Computed values

- Co₅Fe₂SiB₂ in P4/mbm: r²SCAN + spin-orbit coupling orbital moments (spins along c, Fe) 0.047 μB, orbital moments (spins along a, Fe) 0.053 μB
- AuCs₄Br₇ in C2/m: r²SCAN+rVV10 field gradient Vzz (Au) -26.2 ×10²¹ V/m², field gradient's asymmetry (Au) 0.27, quadrupole coupling size (Au) 347 MHz, highest NQR line (Au) 175 MHz
- amorphous Co74B26: r2SCAN (remark: a learned potential made the glass) Young's modulus 180.226 GPa
- Au₂PtSc in I4/mmm: r2SCAN field gradient Vzz (Au) -5.19 ×10²¹ V/m², field gradient's asymmetry (Au) 0.00, quadrupole coupling size (Au) 68.6 MHz, highest NQR line (Au) 34.3 MHz
- Rb₄CmF₁₀ in P1̄: r2SCAN effective density of valence states at 300 K 1.3e+21 per cm³, distance to the next valence band of its spin 0.01 eV, distance to the valence top of the other spin 0.29 eV
- R-Nb₂O₅: r2SCAN rms displacement at 298 K (Nb, a) 0.061 Å, rms displacement at 298 K (Nb, b) 0.062 Å, rms displacement at 298 K (Nb, c) 0.058 Å, rms displacement at 298 K (O, a) 0.090 Å, rms displacement at 298 K (O, b) 0.102 Å, rms displacement at 298 K (O, c) 0.088 Å
- AuS in C2/c: r2SCAN field gradient Vzz (Au) -31.6 ×10²¹ V/m², field gradient's asymmetry (Au) 0.82, quadrupole coupling size (Au) 418 MHz, highest NQR line (Au) 231 MHz
- Pd₃IrLa₂Ge₄ in P4mm, Mössbauer hyperfine parameters of 193Ir: r2SCAN quadrupole splitting (Ir) 0.20 mm/s, field gradient Vzz (Ir) 1.30 ×10²¹ V/m², field gradient's asymmetry (Ir) 0.00
- β-TaLi₃O₄, interstitial oxygen (Oᵢ), in the growth limit that most favours this defect: r²SCAN with HSE06 band edges formation energy with Fermi level at valence band top (charge +2) 0.83 eV
- CuIr₂Ca₂ in Immm: r2SCAN field gradient Vzz (Ir) 10.6 ×10²¹ V/m², field gradient's asymmetry (Ir) 0.26
- Ba8BiP4 in F-43m: r²SCAN+rVV10 nearest neighbours (Ba–P) 3.17 Å, nearest neighbours (Ba–Bi) 3.34 Å
- PtCoLa₂N in P4/mmm: r2SCAN Neel temperature 339 K, fastest magnon speed 71 km/s, slowest magnon speed 40 km/s
- ZnMn₄Ta in F4̄3m: r2SCAN Neel temperature 137 K, mean field temperature 562 K, magnon bandwidth 272 meV, fastest magnon speed 62 km/s, slowest magnon speed 45 km/s
- anti-CdCl2-type Cs₂O, substitutional barium on the cesium site (BaCs): r²SCAN+rVV10 with HSE06 band edges (remark: further charges may be stable) transition level below conduction band (+1/0) 0.18 eV
- CoPt2 in Cmcm: r²SCAN + spin-orbit coupling magnetic anisotropy constant 5.81 MJ/m³, magnetic anisotropy energy 1.5 meV per magnetic atom, magnetic anisotropy field 18 T, magnetic hardness parameter 3.40, bound on the energy product 126 kJ/m³
- Bi₂Sr₄O₉ in P2₁/c, antisite bismuth on the strontium sublattice (BiSr), at (0.16, 0.0, 0.67) on a 4e lattice site: r²SCAN with HSE06 band edges (remark: further charges may be stable) transition level below conduction band (+3/+1) 0.71 eV
- OsNaH₂Br₈ in C2/m: r²SCAN+rVV10 field gradient's asymmetry (Na) 0.03, field gradient Vzz (Os) -6.80 ×10²¹ V/m², field gradient's asymmetry (Os) 0.74
- amorphous Sb–S (27 at.% Sb and 73 at.% S): r²SCAN with HSE06's shift theoretical Tauc gap 1.931 eV, refractive index at 1550 nm 2.532
- CsCr2TiO8 in C2/m: HSE06 theoretical band gap 0.20 eV
- NaPO₃NH₃ in P6₃, temp. 300 K: r2SCAN four phonon percent of heat carrying phonons scattering 8, tunnelling percent of conductivity 10
- Zr₃SiO₈ in I4̄2m, zirconium vacancy (VZr), 4d position, fractional coordinates 0, 0.5, 0.25: HSE06 transition level above valence band (+2/+1) 0.78 eV, transition level below conduction band (+2/+1) 4.87 eV
- Sn₃AuNa₂ in P6₃/mmc, Mössbauer hyperfine parameters of 197Au: r2SCAN quadrupole splitting (Au) 3.72 mm/s, field gradient Vzz (Au) 35.1 ×10²¹ V/m², field gradient's asymmetry (Au) 0.00
- Cu₄Pd₅Co in P4/mmm: r²SCAN + spin-orbit coupling magnetic anisotropy constant 1.72 MJ/m³, magnetic anisotropy energy 1.4 meV per magnetic atom, magnetic anisotropy field 18 T, magnetic hardness parameter 6.07, bound on the energy product 12 kJ/m³
- Ag2HgSiSe2S2 in C2: r2SCAN rms displacement at 298 K (S, a) 0.136 Å, rms displacement at 298 K (S, b) 0.135 Å, rms displacement at 298 K (S, c) 0.135 Å
- Mg₂CaSr₆ in C2/m: r2SCAN resistivity times mean free path along worst axis 48.3 ×10⁻¹⁶ Ω m²
- AuCu₅ in Cm: r2SCAN field gradient Vzz (Au) -9.22 ×10²¹ V/m², field gradient's asymmetry (Au) 0.44, quadrupole coupling size (Au) 122 MHz, highest NQR line (Au) 62.9 MHz
- Al₅Fe₂V in I4/mmm: r²SCAN + spin-orbit coupling magnetic anisotropy constant -0.44 MJ/m³, magnetic anisotropy energy -0.15 meV per magnetic atom
- Ir₂MnTa in I4/mmm, Mössbauer hyperfine parameters of 193Ir: r2SCAN quadrupole splitting (Ir) 1.13 mm/s, field gradient Vzz (Ir) 7.33 ×10²¹ V/m², field gradient's asymmetry (Ir) 0.10
- Ru₅CrTa₂B₂ in P4/mbm: r²SCAN + spin-orbit coupling orbital moments (spins along c, Cr) -0.016 μB
- Y3Au3Sb4 in I-43d, O on Sb's site: HSE06 transition level above valence band (-2/-3) 0.91 eV, transition level below conduction band (-2/-3) 0.06 eV
- amorphous As–Sb–Te–Se (21 at.% As, 16 at.% Sb, 13 at.% Te and 50 at.% Se): r2SCAN static dielectric constant 14.904
- PtRhNiZr in Pmmm: r²SCAN + spin-orbit coupling orbital moments (spins along a, Rh) 0.007 μB